DFT results

formula & space group & case & functional & remark & result \\
\hline
reaction Rh(Me-amd)(CO)2* + H* → Rh(CO)2* + HMe-amd* on Rh(111) & - & HMe-amd: N,N'-dimethylacetamidine, Me-amd: N,N'-dimethylacetamidinate & RPBE//rev-vdW-DF2 & DFT didn't follow the whole path & activation barrier from the separately adsorbed reactants 0.70 eV \\
electron-induced dipolar dissociation of gaseous WO2H into H⁻ and WO2⁺ & - & - & PBE0-D3(BJ)//ωB97X-D3(BJ) & not checked against measurements & thermochemical threshold energy at 0 K 11.41 eV \\
Si(111) with one H bonded to every outermost Si atom & - & etch step (*Si)3SiF + HF(g) + HF(g) → (*Si)2SiF2 + *SiH + HF(g) (HF breaking the Si-Si back bond, with a second HF as the proton's relay), 1.15 nm² cell & rev-vdW-DF2//r2SCAN+rVV10 & not checked against measurements & co-adsorption energy of both molecules before reaction (negative if bound) -0.65 eV; reaction energy (from the separated reactants to the separated products) -0.49 eV; reaction energy (from the separated reactants to the adsorbed products, before desorption) -0.73 eV; desorption energy of the gaseous product 0.24 eV \\
rock-salt magnesium oxide & - & substitutional bromine impurity at the oxygen site (Br_{O}), charge +1, no free-carrier scattering, 1e20 defects/cm³ & r2SCAN + T-matrix and Boltzmann transport & this method missed its lab check on dopants that give free carriers; the defect's scattering is probably a little low & mean phonon-defect scattering rate from the force-constant change alone (2 THz) 0.16 ns⁻¹; mean phonon-defect scattering rate from the force-constant change alone (3 THz) 1.1 ns⁻¹; mean phonon-defect scattering rate from the force-constant change alone (4 THz) 5.0 ns⁻¹; mean phonon-defect scattering rate from the force-constant change alone (6 THz) 77 ns⁻¹; mean phonon-defect scattering rate from the force-constant change alone (8 THz) 230 ns⁻¹; mean phonon-defect scattering rate from the force-constant change alone (12 THz) 240 ns⁻¹ \\
CdTe & F-43m & in tension along [110], other stresses relaxed & RPBE & - & true tensile stress (at 15% tensile strain) 3.76 GPa; true tensile stress (at 17.5% tensile strain) 4.05 GPa; true tensile stress (at 20% tensile strain) 4.27 GPa; true tensile stress (at 22.5% tensile strain) 4.42 GPa; true tensile stress (at 25% tensile strain) 4.50 GPa; true tensile stress (at 27.5% tensile strain) 4.53 GPa \\
bare Mo(110) & - & C atom (in C4F4; bonded to C and F, and to 3 Mo of the surface) of reacted hexafluorobutadiene (split into C4F4 (on Mo) and 2 × F (on Mo)), coverage 0.89 per nm² & r2SCAN on r2SCAN+rVV10 geometries & other products may be lower & Bader charge of C (ground state) 0.00 e; Bader charge of C (with the core hole, counting its charge) -0.68 e; adsorbate's gain of Bader electrons with the core hole (which overstates the charge transfer) 0.94 \\
hafnium-doped SnO2 (P42/mnm) with [Hf_Sn] = 5.7×10²⁰ cm⁻³ (2.08% of that sublattice) & - & periodic array of neutral dopants, at the undoped r2SCAN lattice, no spin-orbit coupling & LAK on r2SCAN geometries & not checked against measurements & band velocity relative to the undoped band's (corrected for the array's band folding, conduction band, at the level that one electron per dopant would reach) 0.99; spectral weight kept by the unfolded band (conduction band, at the level that one electron per dopant would reach) 98 %; share of the band on Hf (conduction band, at the level that one electron per dopant would reach) 0.2 %; share of the band on the replaced atom before doping (conduction band, at the level that one electron per dopant would reach) 1.2 % \\
5-layer stack of MoS2 in AbA CaC BcB CbC BaB stacking & - & sites lettered from the bottom, anions in capitals & rev-vdW-DF2 with spin-orbit coupling & not checked against measurements & conduction band minimum relative to the vacuum above (at 0.53 of the way from Γ to K) -4.638 eV; share of the conduction band minimum on layer 1 from the bottom 4 %; share of the conduction band minimum on layer 2 from the bottom 18 %; share of the conduction band minimum on layer 3 from the bottom 44 %; share of the conduction band minimum on layer 4 from the bottom 28 %; share of the conduction band minimum on layer 5 from the bottom 6 % \\
gaseous SeO3⁺ & - & doublet, cation of: selenium trioxide & ωB97X-D3(BJ) & - & zero-point energy 0.229 eV \\
Al4La & I4/mmm, #139 & r2SCAN structure & r2SCAN + SOC + Boltzmann transport with a constant mean free path & not checked against measurements & transverse orbital magnetoresistance Δρ/ρ (averaged over three axes, with field times mean free path at 100 T nm) 1.6 %; transverse orbital magnetoresistance Δρ/ρ (averaged over three axes, with field times mean free path at 1000 T nm) 36 %; longitudinal orbital magnetoresistance Δρ/ρ (averaged over three axes, with field times mean free path at 100 T nm) 0.65 %; longitudinal orbital magnetoresistance Δρ/ρ (averaged over three axes, with field times mean free path at 1000 T nm) 14 % \\
low-density a-InGaZnO4 (ρ = 5.53 g/cm³) & - & O atom (neighbours Ga at 1.82 Å (which has 4 O), In at 2.16 Å (6 O), In at 2.28 Å (4 O); 2.71 Å from the defect) at interstitial H (charge -1; as H on metal; nearest metals In at 1.7 Å, Ga at 2.9 Å, In at 2.9 Å, Ga at 3.4 Å and Ga at 3.5 Å) & LAK on r2SCAN geometries & such values missed their lab check; a learned potential made the glass; usually not the lowest form at this charge; includes a lasting rearrangement of the glass & quadrupole coupling C_Q of ¹⁷O 5.29 MHz; field-gradient asymmetry η 0.59 \\
gas-phase reaction InH2(OEt) → InH + EtOH & - & - & ωB97M-V//PBE0-D3(BJ) in PySCF & not checked against measurements & reaction enthalpy at 298 K 39.3 kJ/mol \\